Calculated properties

MgVCo4Ga2 (space group P4/mmm, tetragonal)
functional: DFT (PBEsol)
formation energy per atom: -0.3 eV per atom

Rh2Al2Sn (space group P-3m1, trigonal)
functional: r2SCAN+SOC
formation energy per atom: -0.7 eV per atom

VTiSe3Te (space group Cm, monoclinic)
functional: OFR2
remark: doubtful: it includes the strain energy of another functional's geometry
formation energy per atom: -0.9 eV per atom

Cd2GeSe4 (space group I-4, tetragonal)
functional: r2SCAN meta-GGA
formation energy per atom: -0.6 eV per atom